DFT results

diamond cubic silicon (Fd-3m), Ge_i, net spin 1 μB at charge +1 and 0 μB at charge 0, in a metastable form at charge 0 by r²SCAN + one-dimensional multiphonon theory with HSE06 coupling (remark: one charge is never the lowest (negative U); one vibration describes it poorly; from an extrapolated curve; near or past the s-wave limit, so it only shows fast capture; such values missed their lab check badly, and real capture can be far faster) → direct nonradiative multiphonon electron capture cross section at T = 300 K, initial charge state +1 1.6e-12 cm²
α-alumina (R-3c), Ru_i, net spin 2 μB at charge +4 and 1 μB at charge +3 by HSE06 + one-dimensional multiphonon theory (remark: the same atoms are lower as another defect; it has rearranged away from the named sites; an unsure charge correction; the repulsion is overstated; such values missed their lab check badly, and real capture can be far faster) → direct MPE hole capture cross section at 300 K (initial charge +3) 3e-22 cm², direct MPE hole capture cross section at 150 K (initial charge +3) 2.1e-24 cm², direct MPE hole capture cross section at 450 K (initial charge +3) 2.9e-21 cm², hole trapping coefficient at 300 K via direct multiphonon emission, trap charge state +3 prior to capture 2.4e-15 cm³/s, activation energy of the hole capture cross section near 300 K for charge state +3 0.16 eV
wurtzite gallium nitride, nearest-neighbor v_N–Sc_Ga pair, net spin 0 μB at charge +3 and 1 μB at charge +2, in a metastable form at charge +2 by DD-r²SCAN + one-dimensional multiphonon theory with HSE06 coupling (remark: the pair isn't bound at some charges; one vibration describes it poorly; other routes probably dominate; the repulsion is overstated; such values missed their lab check badly, and real capture can be far faster) → direct MPE hole capture cross section at 300 K (initial charge +2) 3.2e-22 cm²
monoclinic hafnium oxide (P21/c), Al_Hf, net spin 1 μB at charge 0 and 0 μB at charge -1 by HISS + one-dimensional multiphonon theory with HSE06 coupling (remark: the same atoms are lower as another defect; the carrier changes its orbital on the way; the host also self-traps holes; from an extrapolated curve; near or past the s-wave limit, so it only shows fast capture; such values missed their lab check badly, and real capture can be far faster) → direct MPE hole capture cross section at 300 K (initial charge -1) 9.7e-13 cm²
4H-SiC (P63mc), P on Si's site next to interstitial H, on the hexagonal site of Si, net spin 1 μB at charge +1 and 0 μB at charge 0, in a metastable form at charge +1 by DD-r²SCAN + one-dimensional multiphonon theory with HSE06 coupling (remark: one charge is never the lowest (negative U); other routes probably dominate; such values missed their lab check badly, and real capture can be far faster) → direct nonradiative multiphonon electron capture cross section at T = 300 K, initial charge state +1 2.9e-23 cm²
β-Si3N4 (P63/m), interstitial N, net spin 0 μB at charge -1 and 1 μB at charge -2, in a metastable form at charge -1 by HSE06 + one-dimensional multiphonon theory (remark: one charge is never the lowest (negative U); other routes probably dominate; such values missed their lab check badly, and real capture can be far faster) → direct MPE hole capture cross section at 300 K (initial charge -2) 2.8e-19 cm², direct MPE hole capture cross section at 150 K (initial charge -2) 3.3e-19 cm², direct MPE hole capture cross section at 450 K (initial charge -2) 5e-19 cm², hole trapping coefficient at 300 K via direct multiphonon emission, trap charge state -2 prior to capture 3.2e-12 cm³/s, activation energy of the hole capture cross section near 300 K for charge state -2 0.02 eV
IGZO (P2/m), v_O, with its cations ordered, on the O site with 3 In + 1 Zn neighbours at a mean 2.12 Å, net spin 0 μB at charge +2 and 1 μB at charge +1, in a metastable form at charge +2 by r²SCAN + one-dimensional multiphonon theory with HSE06 coupling (remark: one charge is never the lowest (negative U); such values missed their lab check badly, and real capture can be far faster) → direct MPE hole capture cross section at 300 K (initial charge +1) 2.7e-22 cm²
beta-gallium oxide, N_O, on the O site with 4 Ga neighbours at a mean 2.01 Å, net spin 1 μB at charge 0 and 0 μB at charge -1, in a metastable form at charge 0 by r²SCAN + one-dimensional multiphonon theory with HSE06 coupling (remark: the host also self-traps holes; from an extrapolated curve; near or past the s-wave limit, so it only shows fast capture; such values missed their lab check badly, and real capture can be far faster) → direct MPE hole capture cross section at 300 K (initial charge -1) 4.7e-13 cm²